{"compound": "the gas-phase abstraction MoO2F2 + SiCl3 → MoO2F + SiCl3F", "method": "PW6B95-D3(BJ)//ωB97X-D3(BJ)", "remark": "the same calculation in ωB97M-V missed its lab check on transition metals' reaction enthalpies", "298 K reaction enthalpy [kJ mol⁻¹]": -89.7}
{"compound": "(210) elemental rhodium surface", "space_group": "No. 225", "system": "stepped surface with (110) terraces, unreconstructed", "method": "PBEsol", "remark": "not checked against measurements", "vacuum work function [eV]": 4.7, "measured": "Rh (fcc, Fm-3m): work function = 4.75 eV (polycrystal)"}
{"compound": "amorphous indium gallium zinc oxide with an atomic ratio of In:Ga:Zn = 3:1:2", "system": "13 O atoms (those within 4 Å of the defect) at an O vacancy (charge 0; the missing O was bonded to 3 In; nearest metals In at 1.9 Å, In at 1.9 Å, In at 2.3 Å, Zn at 3.5 Å and Zn at 3.5 Å)", "method": "r2SCAN", "remark": "not checked against measurements; a learned potential made the glass", "mean O 1s binding energy shift in the initial-state approximation, relative to the same atoms without the defect [eV]": 0.00}
{"compound": "the gas-phase protolysis SiH2IN(CH3)2 + HI → SiHI2N(CH3)2 + H2", "method": "ωB97M-V//ωB97X-D3(BJ)", "remark": "this method missed its lab check on activation energies", "singlet TS enthalpy relative to isolated reactants (T = 298 K) [kJ mol⁻¹]": 132.6}
{"compound": "HfO2 on Si(001) with a nitrided SiO2 interfacial layer", "system": "added F atom (bonded to 1 Si at 1.59 Å; 0.8 Å into the amorphous SiO2 from the Si/SiO2 interface at the channel's upper face) at a Si dangling bond (backed by two Si and one O) with added F (charge 0; 0.2 Å into the amorphous SiO2 from the Si/SiO2 interface at the channel's upper face) in a stack", "method": "r2SCAN ΔSCF on HSE06 geometries", "remark": "atoms' shifts narrowly missed their lab check; one small model of the interface", "F 1s BE (vs. Si VBM, calibrated to one measured peak) [eV]": 685.49}
{"compound": "monoclinic ZrO2", "space_group": "P21/c", "system": "La on Zr's site next to Y on Zr's site, charge -1, spin 1/2, about C1 symmetry, nucleus: Y with 7 O at 2.16 to 2.48 Å, part of the defect, 2.17 Å from the atom with the most spin", "method": "r2SCAN on HSE06 geometries", "remark": "this charge is never the stable one; the isotropic part lacks core polarization", "⁸⁹Y isotropic hyperfine coupling constant [MHz]": 6.46, "axial component b of the ⁸⁹Y hyperfine tensor (where A∥ = a + 2b) [MHz]": -0.53}
{"compound": "MoCp2Cl2 adsorbed on Mo(110) precovered with 11.4 O per nm²", "system": "slab cell with a surface area of 1.75 nm²", "method": "rev-vdW-DF2", "remark": "this method missed its lab check on clean surfaces; the layer has a lower arrangement that the search missed", "Ead (negative = bound) [eV]": -2.71}
{"compound": "α-cristobalite SiO2(101) with 4.9 single silanols per nm²", "system": "surface O atom (bonded to H and Si, and to Mn of the adsorbate; level with the adsorbate-free surface's top heavy atom) beside the adsorbed product of the step O-Mn(EtCp)* + H2S → O-Mn(SH)* + EtCpH (earlier: Mn(EtCp)2 binds at O-H and loses EtCp as EtCpH), coverage 0.61 per nm²", "method": "PBEsol ΔSCF on r2SCAN+rVV10 geometries", "remark": "its lab check passed, but had no case like this; the product may have lower forms", "binding energy Eb of the oxygen 1s level with respect to the vacuum level of the surface without adsorbates (calibrated to one measured line) [eV]": 538.98, "O 1s BE shift from the substrate signal [eV]": 1.04}
{"compound": "diamond-cubic germanium", "space_group": "No. 227", "system": "vacancy-F pair (V_Ge–F_i), at the measured lattice, charge 0, spin 1/2, about Cs symmetry, nucleus: Ge with 4 Ge at 2.45 Å, 6.15 Å from the atom with the most spin", "method": "r2SCAN on HSE06 geometries", "remark": "sensitive to the k-mesh", "net unpaired spin inside the atomic Voronoi polyhedron [electrons]": 0.025}
{"compound": "wurtzite zinc monoxide", "system": "Cu-Li pair (Cu_Zn–Li_i), charge 0, atom: Li with 4 O at 1.86 to 2.17 Å, 1 Cu at 2.20 Å and 3 Zn at 2.44 to 2.61 Å, part of the defect", "method": "HSE06 ΔSCF on r2SCAN geometries", "remark": "such values missed their lab check, which had only other elements", "Li 1s binding energy minus that of lithium substituting for zinc in charge state -1 [eV]": 0.96}
{"compound": "hydrogen–nitrogen-vacancy complex in the vicinity of the Si(001)–Si2N2O interface", "system": "Si side of interface 1, d = 0.2 Å", "method": "HSE06", "remark": "one site in one model; the passivant doesn't stay bonded at the defect; its depth differs with its charge", "total spin magnetization in charge state +2 [Bohr magnetons]": 0.00, "d_min of the H atom (bond to N, q = +2) [Å]": 1.027, "IAO charge on the hydrogen atom (q = +2) [e]": 0.32}
{"compound": "amorphous indium gallium zinc oxide with an atomic ratio of In:Ga:Zn = 2:3:1", "system": "O atom (bonded to 3 In and 1 Ga; 2.56 Å from the defect) at an O vacancy holding two H (charge 0; as two H on metals; the missing O was bonded to 1 In and 2 Ga; nearest metals Ga at 2.0 Å, In at 2.1 Å, Ga at 2.5 Å, In at 3.0 Å and Ga at 3.4 Å)", "method": "HSE06 on r2SCAN geometries", "remark": "such values missed their lab check; a learned potential made the glass", "¹⁷O quadrupole coupling constant (C_Q) [MHz]": -1.70}
{"compound": "the gas-phase dissociative electron attachment e⁻ + TaCl2Br3 → TaCl2Br2⁻ + Br", "method": "CCSD(T)//ωB97X-D3(BJ)", "remark": "not checked against measurements", "thermochemical threshold at 0 K [eV]": 0.87}
{"compound": "HF attack on the germanium model cluster Ge(GeH3)(OH)2-GeH3 with Ge–Ge bond rupture in aqueous solution", "system": "extra explicit H2O: 2, etchant: 1 mol/L, pathway: direct, no adduct", "method": "PBE0-D3(BJ)/SMD//B3LYP-D4", "remark": "this method missed its lab check; in ωB97M-V/SMD it lies below a neighboring minimum, so is no barrier from that side", "TS2 free energy referenced to the free reactants (H-transfer step, T = 25 °C) [kJ mol⁻¹]": 121.3}
{"compound": "amorphous Ga-Zn oxide (Ga:Zn = 5:1)", "system": "Zn atom (neighbours O at 1.90, 1.96, 1.98 and 2.06 Å; nearest metal Zn at 3.00 Å; 2.45 Å from the defect) at an O vacancy with two H 3.8 and 4.0 Å away (charge +1; as unbonded H and H on metal; the missing O was bonded to 3 Ga; the metals nearest to the vacant site are Ga at 1.7 Å, Ga at 2.1 Å, Ga at 2.5 Å, Ga at 3.0 Å and Ga at 3.4 Å)", "method": "HSE06 on r2SCAN geometries", "remark": "a learned potential made the glass; the isotropic part lacks core polarization; this form is never the stable one in HSE06", "zinc-67 isotropic hyperfine constant [MHz]": -14.3, "zinc-67 principal hyperfine parameter A of smallest magnitude [MHz]": -13.2, "principal value of A(⁶⁷Zn) with the second-largest magnitude [MHz]": -14.6, "⁶⁷Zn hyperfine coupling Azz (largest-magnitude principal value) [MHz]": -15.2}
{"compound": "otherwise hydrogen-terminated 4H-SiC(11-20) surface", "system": "reaction AlCl3(g) → AlCl2* + Cl* (dissociative adsorption; AlCl2 goes to the C atom and Cl to the Si atom) at two bonded surface atoms (bare Si and bare C), A_cell = 1.07 nm²", "method": "r2SCAN+rVV10", "remark": "charges from the smooth valence density", "combined Bader charge of the gas-phase-derived atoms in the adsorbed product state [e]": -0.03}
{"compound": "platinum dialuminide", "space_group": "No. 225", "system": "free-standing (110) slab, 2.29 nm thick,, 11-atomic-layer film with current flowing along [001] at 300 K", "method": "PBEsol + non-self-consistent spin-orbit coupling on rescaled r2SCAN geometries", "remark": "not checked against measurements", "ballistic conductance per unit width [G₀/nm]": 17.4, "specific ballistic conductance Gb/A [×10¹⁵ S/m²]": 0.590, "per-area ballistic conductance ratio (G/A)/(G/A)_bulk": 0.678, "conductivity relative to bulk at the same constant relaxation time": 0.440}
{"compound": "the aqueous cleavage of the Si-N bond of SiF3-NHBH2 (a cluster model of SiBN) by water", "system": "3 further explicit waters, in pure water, associative path", "method": "ωB97M-V/C-PCM//B3LYP-D4", "remark": "this method missed its lab check", "ΔG of the reactant complex vs. separated reactants (25 °C) [kJ mol⁻¹]": 26.2, "relative free energy ΔG of the adduct IM1 at 25 °C (separated reactants taken as zero) [kJ mol⁻¹]": 12.2, "ΔG(separated reactants → TS2) at 25 °C with 3 H transfers in TS2 [kJ mol⁻¹]": 60.4, "Gibbs free energy of the second intermediate (adduct) relative to the separated reactants at 25 °C [kJ mol⁻¹]": 19.5, "Gibbs energy ΔG of the post-reactive complex relative to the reactants at infinite separation (25 °C) [kJ mol⁻¹]": -28.3}
{"compound": "amorphous ternary oxide containing indium and zinc in a mole ratio of 1 to 2", "system": "O atom (bonded to 2 In and 2 Zn at 1.96 to 2.16 Å), defect-free quenched configuration #4", "method": "r2SCAN", "remark": "such values missed their lab check; a learned potential made the glass", "¹⁷O quadrupole coupling constant (C_Q) [MHz]": 0.76, "EFG asymmetry parameter η": 0.75}
{"compound": "m-hafnium(IV) oxide", "system": "Si-W pair (Si_Hf–W_Hf), charge +1, spin 1/2, about C1 symmetry, nucleus: W with 7 O at 1.91 to 2.22 Å, part of the defect and with the most spin", "method": "HSE06", "net unpaired spin inside the atomic Voronoi polyhedron [electrons]": 0.753, "s-projected spin magnetization within the atom's PAW sphere [electrons]": 0.042, "local p-channel spin population (PAW-sphere projection) [electrons]": 0.003, "Nd↑ − Nd↓ in the atom's PAW sphere [electrons]": 0.732}
{"compound": "gas-phase protolysis Ru(CH2CHCH2)2(cod) + HCOOH → Ru(CH2CHCH2)(HCOO)(cod) + CH3CHCH2", "system": "cod: 1,5-cyclooctadiene", "method": "ωB97M-V//ωB97X-D3(BJ)", "remark": "this method missed its lab check on activation energies; part of the path wasn't followed, so the barrier may be higher; a far lower saddle may exist", "singlet TS enthalpy relative to isolated reactants (T = 298 K) [kJ mol⁻¹]": 39.0}
{"compound": "O₂Si-back-bonded Si dangling bond near the SiO2/Si(111) interface", "system": "1.4 Å into the amorphous SiO2 from interface 1, total charge 0, reaction: Si-H + HF → Si-F + H2", "method": "r2SCAN", "remark": "one path at one site in one model; not checked against measurements", "initial-state energy relative to the isolated neutral passivated site and gas-phase HF [eV]": -0.12, "energy at the top of the reaction barrier, taking the isolated uncharged passivated site plus HF in vacuum as zero [eV]": 0.86, "ΔE_rxn (separated reactants → separated products) [eV]": -1.51}
{"compound": "V_O+F near the 4H-SiC(11-20)/SiO2 interface", "system": "d_int = 0.6 Å (in a-SiO2, from interface #1)", "method": "HSE06", "remark": "one site in one model; this method missed its lab check", "defect level (+1/-1) above EV of 4H-SiC [eV]": 2.40}
{"compound": "reaction AlCpCl* → Al(Cp)* + Cl* on Al-terminated D023-ZrAl3(110)", "method": "r2SCAN+rVV10//rev-vdW-DF2", "remark": "the same calculation in rev-vdW-DF2 missed its lab check", "intrinsic activation energy of the surface step, from the adsorbed reactant [eV]": 0.16}